Computed values

Q: What does r2SCAN+rVV10 give for isolated Au_ad on Ir(111) (biaxial tension, ε = 3%) (remark: not checked against measurements; the program warned about an electronic state)?
A: The activation energy for adatom hopping along the easiest direction is 0.193 eV.

Q: What does rev-vdW-DF2 give for the CoCl* → Co* + Cl* step on the (110) surface of CoSi2 with mixed Co/Si termination (remark: this method puts whole depositions too far uphill)?
A: The ΔEr (each adsorbed species calculated separately) is -0.51 eV.

Task: estimate the G0W0 from r2SCAN + r2SCAN relaxation energies result for Ce substituting for Hf in tetragonal hafnium silicate (HfSiO4) in I41/amd (remark: less sure for a partly filled d or f shell; may be too deep; the host's gap may be too narrow; a doubtful quasiparticle; not converged with the cell's size; not checked against measurements).
Answer: transition level ε(0/1-) measured from the VBM 3.84 eV

Task: estimate the r2SCAN+rVV10 result for the band of the O-H stretch of weakly hydrogen-bonded OH bonded to Si (the 2nd highest in wavenumber of 3 such; one mode per cell) at the reacting site after the step Zr-O-H* + HfCl4 → Zr-O-HfCl3* + HCl (earlier: ZrCl4 binds at O-H and loses Cl as HCl, then H2O replaces the grafted group's Cl with OH, releasing HCl (three times)) on alpha-cristobalite SiO2 (101) surface carrying 4.9 × 10¹⁴ single silanols/cm² (computational cell 1.6 nm² in area) (remark: the product may have lower forms).
Answer: bond length averaged over the stretching bonds 0.968 Å, Cartesian force constant of the bonded pair projected onto the bond axis 46.6 eV/Å² and H-bond length d(H···Cl) 2.40 Å

Q: What does r2SCAN+rVV10 give for Ga/P co-substituted Pca2₁ Hf0.5Zr0.5O2 (Ga on 3.12% of cation sites, P on 3.12% of cation sites) (no applied stress, Hf15Zr15GaPO64 quasirandom supercell (one configuration), homogeneous reversal via polar-spacer layer interchange) (remark: another path to the same state is lower)?
A: The V‡ per cation site is 35.09 Å3 and the theoretical bandgap energy (at the transition state) is 4.77 eV.

Task: estimate the DD-PBE0 on HSE06 geometries result for Lu substituting for Hf neighboring Ta substituting for Hf in baddeleyite-type hafnium oxide (defect charge -1, electron spin 1/2, point symmetry ~C1).
Answer: total hafnium spin population 0.07 electrons, total lutetium spin population 0.00 electrons, total oxygen spin population 0.25 electrons and total tantalum spin population 0.67 electrons

Task: estimate the HSE06 on r2SCAN geometries result for an In atom (bonded to 6 O; 2.87 Å from the defect) at interstitial H (charge -1; as a hydroxyl; nearest metals Ga at 2.4 Å, Ga at 2.5 Å, Ga at 2.6 Å, Ga at 2.6 Å and In at 2.8 Å) in amorphous indium gallium oxide with an atomic In:Ga ratio of 1:2 (remark: such values missed their lab check, which had only other elements; a learned potential made the glass; metals trap two of the electrons, and in HSE06 such forms are almost never as stable as charge +1; includes a lasting rearrangement of the glass; the sign means little, as η is near 1).
Answer: ¹¹⁵In quadrupolar coupling constant C_Q -127 MHz

Q: What does r2SCAN give for Ru_i in amorphous CaMgSi2O6 (charge state +2, averaged over cells) (remark: not checked against measurements; a learned potential made the glass; a lower path may be missing)?
A: The overall barrier to travel 10 Å from the most stable position is 2.65 eV.